Simulation summary

- ZnZr2H2 (I4/mmm): r2SCAN calculated electronic band gap 0.00 eV
- lanthanum copper oxytelluride (LaCuOTe) (P4/nmm): r2SCAN εs 19.3